Pd2NiPtGe4 (Pm, No. 6), 2:2 superlattice by DFT-PBEsol => avg. distance from Ni to its 6 NNs 2.445 Å, avg. distance from Pt to its 6 NNs 2.552 Å